Simulation summary

- reaction Ni(acac)2* + H* → Ni(acac)* + Hacac* on Al-terminated Ni2Al3(10-11), Hacac: acetylacetone (enol), acac: acetylacetonate: r2SCAN+rVV10//rev-vdW-DF2 (remark: the same calculation in rev-vdW-DF2 missed its lab check; a much lower path may exist; only an estimate, as no saddle converged) activation energy relative to the separately adsorbed reactants 3.43 eV
- thermal ALD of Ru on Ru(10-11) from Ru(CH2CHCHCH2)(PhEt), then O3, then H2, doses: 10 Pa for 2 s then 100 Pa for 10 s then 100 Pa for 10 s, with 5 s purges, PhEt: ethylbenzene: a mean-field microkinetic model on r2SCAN+rVV10//rev-vdW-DF2 (worse than guessing on published processes) (remark: this model missed its lab check; the precursor already loosens a ligand as it lands; the model has no sink for the precursor's carbon, so any that stays limits growth; saturation is unsure, as dense layers rebuild the surface; the window has gaps) lower limit of the ALD temperature window (scanned from 50 to 400 °C) 50 °C
- wet-chemical oxidation of the Si-H bond of Si(OH)₃-H by H₂O₂ with added HF in aqueous solution, 3 more explicit waters, c(etchant) = 1 mol/L, etchant preassembled, oxidation in multiple steps: ωB97M-V/SMD//B3LYP-D4 (remark: this method missed its lab check) electronic energy of the pre-reaction complex with respect to the separated reactants -45.0 kJ/mol, TS1 electronic energy relative to infinitely separated reactants (Si-O bond forming, H transferring) 15.6 kJ/mol, Eel(adduct intermediate) − Eel(separated reactants) 6.4 kJ/mol, electronic energy of the second transition state relative to the separated reactants, H-O forms, Si-H breaks, O-O breaks and H transfer 65.9 kJ/mol, ΔEel(separated reactants → product complex) -525.1 kJ/mol
- reaction Ru(C6H6)(chd)* → Ru(C6H6)* + chd* on Al/Ru-terminated RuAl(110), chd: 1,3-cyclohexadiene: optB88-vdW//rev-vdW-DF2 (remark: the same calculation in rev-vdW-DF2 missed its lab check; the path may rise further; only an estimate, as no saddle converged) barrier height from the adsorbed reactant to the transition state 1.49 eV, apparent activation barrier, referenced to the gas-phase reactant 0.40 eV
- a-InGaO (In:Ga = 1:2), Ga atom (neighbours O at 1.79, 1.82 and 1.91 Å; nearest metal Ga at 2.91 Å; 1.79 Å from the defect) with the most spin in its sphere at an O vacancy (charge +1; the missing O was bonded to 3 Ga; nearest metals Ga at 1.6 Å, Ga at 1.8 Å, Ga at 2.1 Å, In at 3.1 Å and Ga at 3.6 Å): HSE06 on r2SCAN geometries (remark: a learned potential made the glass; it may ionize in a larger cell; this form is never the stable one in HSE06) s-like net spin within the atom's PAW radius 0.043 electrons, on-site p spin magnetisation within the PAW radius 0.056 electrons, l = 2 spin population in the atom's PAW augmentation sphere 0.020 electrons
- Ge–Si oxidation by HO₂⁻(aq) in SiGe modeled as the Ge(OH)F₂-SiH₃ cluster, 3 additional explicit water molecules, 1 M etchant, stepwise oxidation, alternative to the lowest pathway found: r2SCAN-D4/SMD//B3LYP-D4 (remark: this method missed its lab check; rough, as a constrained structure stands in for a saddle; ωB97M-V's barriers for Ge and SiGe are far above those from measured etch rates) Δ‡G at 25 °C (greatest increase from the reactants or any preceding local minimum) 37.3 kJ/mol
- monoclinic HfO2 in P21/c, Ba on Hf's site next to Ti on Hf's site, charge -2: r²SCAN net Bader charge of one oxygen atom located 1.1 Å from the centre of the defect -1.17 e, net Bader charge of one oxygen atom located 2.0 Å from the centre of the defect -1.29 e, net Bader charge of one oxygen atom located 2.3 Å from the centre of the defect -1.26 e, net Bader charge of one oxygen atom located 2.7 Å from the centre of the defect -1.33 e, net Bader charge of one hafnium atom located 3.0 Å from the centre of the defect 2.63 e, net Bader charge of one oxygen atom located 3.0 Å from the centre of the defect -1.35 e
- NO* → N* + O* on the Si-terminated HfSi(210) surface (b < c < a setting): rev-vdW-DF2 (remark: this method missed its lab check) barrier height from the adsorbed reactant to the transition state 0.50 eV
- reaction Rh(MeCp)(chd)* + O* → Rh(cyclo[CH2CHCHCHCHCH])(MeCp)* + OH* on Rh(211) precovered with 7.9 O per nm², 1.78 nm² cell, chd: 1,3-cyclohexadiene: harmonic transition-state theory on r2SCAN+rVV10//rev-vdW-DF2 (remark: the same calculation in rev-vdW-DF2 missed its lab check on clean surfaces' barriers; the layer rearranges into a higher form than its reference, and a lower one may exist; an adsorbate's ring lies on the surface, and has nearly left its metal; the slab's lower magnetic state isn't used; may be too fast, as any rise to the separated fragments isn't counted) log10 of the forward rate constant in s⁻¹ at 200 °C, per site at unit coverages 3.6, log10 of the forward rate constant in s⁻¹ at 300 °C, per site at unit coverages 5.1, log10 of the forward rate constant in s⁻¹ at 400 °C, per site at unit coverages 6.2
- beta-Ga2O3 in C2/m, interstitial Ni, charge +2, 2 unpaired electrons, no free-carrier scattering, 1e20 defects/cm³: PBEsol (partly with r2SCAN force constants) + T-matrix and Boltzmann transport (remark: the same calculation in r2SCAN missed its lab check on dopants that give free carriers; the defect's scattering is probably a little low; leaves out scattering by the defect's spin or reorientation; the longest shear waves are probably too slow) average inverse relaxation time for phonon-defect scattering at 1 THz 1.0 ns⁻¹
- bare anatase TiO2(101), reaction H2O → OH* + H* (dissociative adsorption), 1.16 nm² cell: r2SCAN+rVV10 (remark: not checked against measurements) energy change on reactant adsorption (adsorbed minus separated) -1.05 eV, reaction energy relative to the separated reactants -0.66 eV, reaction energy from separated reactants to product at the most stable site found -0.72 eV
- bare hexagonal La2O3(0001), band of the symmetric Mo-O stretch of O bonded to La and Mo (one mode per cell) at the reacting site after the step MoO2Cl2 → MoO2Cl* + Cl*, 1.2 nm² cell: rev-vdW-DF2 (remark: the product may have lower forms) ⟨d⟩ of the stretching bonds 1.772 Å
- cleavage of a bond to H in BH₂N(C(CH₃)(NCH₃))(CH₃)* forming BHN(C(CH₃)(NCH₃))(CH₃)* and H* on nickel (111): harmonic transition-state theory on rev-vdW-DF2 (remark: this method missed its lab check on barriers; a lower, chelated state may have been missed) decadic logarithm of the forward rate coefficient in s⁻¹ at 200 °C 12.2, decadic logarithm of the forward rate coefficient in s⁻¹ at 300 °C 12.5, decadic logarithm of the forward rate coefficient in s⁻¹ at 400 °C 12.7
- a-GaZnO (Ga:Zn = 1:2), O atom (bonded to 1 Ga and 2 Zn; 2.99 Å from the defect) at an O vacancy (charge +2; the missing O was bonded to 1 Ga and 2 Zn; nearest metals Zn at 2.4 Å, Ga at 2.4 Å, Zn at 3.0 Å, Zn at 3.2 Å and Zn at 3.5 Å): r²SCAN (remark: such values missed their lab check; a learned potential made the glass) nuclear quadrupole coupling constant C_Q of ¹⁷O 5.78 MHz, asymmetry parameter of the nuclear quadrupole interaction 0.25
- intermediate of the gas-phase ligand exchange MoCp2Cl2 + SiH3N(CH3)2 → Mo(N(CH3)2)Cp2Cl + SiH3Cl, spin multiplicity 1, reacting bonds limited to the existing Si-N and the new Mo-N: ωB97M-V//ωB97X-D3(BJ) (remark: not checked against measurements) H − H(separated reactants) at 298 K 62.1 kJ/mol
- C in Fd-3m, Mg on C's site next to S on C's site, in its lowest form at each charge: DD-r2SCAN defect relaxation volume in charge state +1 at EF = E_VBM 15.4 Å³, V_rel (q = +1, EF = CBM) 16.2 Å³, strain derivative of the defect formation energy, dE_f/dε, for biaxial tension in the (001) plane, q = +1, EF at the VBM -803 meV/%, strain derivative of the defect formation energy for uniaxial stress along [110] (tensile strain positive), charge state +1, EF at the VBM, minimum over defect orientations -542 meV/%, maximum strain derivative of the defect formation energy over orientations, uniaxial tension along [110], charge state +1, Fermi level at the VBM -253 meV/%
- C on O's site with added F near the interface of amorphous SiO2 on amorphous InGaZnO4, 1.7 Å into the amorphous InGaZnO4 from interface 1: HSE (remark: one site in one model; includes a wider rearrangement of the stack; not checked against measurements) E_bind of F (isolated-atom reference, positive = stable against loss of the atom), same charge +2 with and without the atom 2.13 eV, E_bind of F (isolated-atom reference, positive = stable against loss of the atom), same charge +1 with and without the atom 3.33 eV
- ZB gallium(III) arsenide, S_As–O_As center, charge +1, spin 1/2, about Cs symmetry, nucleus: As with 4 Ga at 2.44 to 2.48 Å, 2.48 Å from the atom with the most spin, mean of 2 alike: HSE (remark: this charge is never the stable one; the isotropic part lacks core polarization; in a test radical the isotropic part was over 25% off the all-electron value) A_iso(⁷⁵As) 120 MHz, axial component T of the As-75 hyperfine tensor (A∥ = a_iso + 2T) 28.9 MHz
- the gas-phase ligand exchange SiF3CH3 + Al(CH3)3 → SiF2(CH3)2 + Al(CH3)2F: transition-state theory with Eckart tunneling on PW6B95-D3(BJ)//ωB97X-D3(BJ) (remark: not checked against measurements) log10 k_HPL at 100 °C (k in cm³/molecule/s) -22.0, log10 k_HPL at 200 °C (k in cm³/molecule/s) -20.6, log10 k_HPL at 300 °C (k in cm³/molecule/s) -19.6, log10 k_HPL at 400 °C (k in cm³/molecule/s) -18.9
- first intermediate in the aqueous cleavage of the In-O bond of In(OH)₂(H₂O)-OIn(OH)₂(H₂O) (a cluster model of In₂O₃) by HF₂⁻ with NH₄⁺, 3 further explicit waters, etchant at 1 mol/L, its parts already together, a path on which the metal first binds the new group; at this point: with the bond whole and a new group other than water on the metal: B3LYP-D4/C-PCM In-O bond distance (bond to the leaving group) 2.134 Å, new In–F bond length 2.127 Å, ∠(new ligand–central atom–leaving group) 88 °
- AlN in the NaCl (B1) structure containing 25% beryllium and 25% titanium on the metal sites, cell and ions relaxed to zero stress, single Al₂₄Be₁₂Ti₁₂N₄₈ SQS cell: r2SCAN+rVV10 CN_eff(Al) 5.9, mean bond distance of Al to its bonded neighbours 2.021 Å, CN_eff(Ti) 5.7, mean bond distance of Ti to its bonded neighbours 2.036 Å, CN_eff(Be) 3.0, mean bond distance of Be to its bonded neighbours 1.742 Å
- the reaction Ni(PF3)* → Ni* + PF3* on Ni-terminated δ-Ni2Si(100) (axes b < a < c) precovered with 8.6 SiCl per nm², 1.05 nm² cell: r2SCAN+rVV10//rev-vdW-DF2 (remark: this method puts whole depositions too far uphill; the layer rearranges into a higher form than its reference, and a lower one may exist; the layer rearranges into a lower form than its reference; the layer has a lower arrangement that the search missed) ΔEr (each adsorbed species calculated separately) -0.36 eV
- α-cristobalite SiO2(101) with 4.9 single silanols per nm², reaction O-Ga(NMe2)2* + NH3 → O-Ga(NH2)(NMe2)* + HNMe2 (co-reactant's ligand exchange; following O-H* + Ga(NMe2)3 → O-Ga(NMe2)2* + HNMe2; the grafted Ga is bonded to one O and one OH of the surface), 1.63 nm² cell: rev-vdW-DF2//r2SCAN+rVV10 (remark: r2SCAN+rVV10 missed its lab check on barriers; a barrierless path may exist; a higher saddle may lie on the way; the path ends above the lowest product, and the step's own rise may be far lower; the saddle covers only a later part of the step) largest energy rise from any state to any later state along the reaction coordinate, including product desorption 1.34 eV
- rutile GeO2 in P42/mnm, As on Ge's site next to Si on Ge's site, charge 0, spin 1/2, about C2v symmetry, nucleus: Ge with 6 O at 1.86 to 1.91 Å, 3.48 Å from the atom with the most spin, mean of 2 alike: HSE (remark: this charge is never the stable one) ⁷³Ge quadrupolar coupling constant 18.4 MHz, nuclear quadrupole coupling asymmetry η 0.63, Voronoi atomic spin population ρ 0.005 electrons, spin-up minus spin-down s occupation in the atom's PAW sphere 0.005 electrons, spin-up minus spin-down p occupation in the atom's PAW sphere 0.001 electrons, d contribution to the site's PAW-sphere spin magnetisation 0.001 electrons